{"formula": "tetragonal Pd2ScSi2 (103)", "sg": "I4/mmm, #139", "xc": "r2SCAN meta-GGA", "surface energy per unit area [J/m^2]": 1.35}